First-principles data

Calculations on the (11-20) surface of LiGeBiTe3 in P3m1 (6.4 Å film) with r²SCAN yield an electron affinity χ of 4.2 eV.
With TASK, we obtain for a freestanding sheet of orthorhombic WMoSSe3 in #26 (1 layer) (remark: doubtful) an electron affinity χ of 3.7 eV.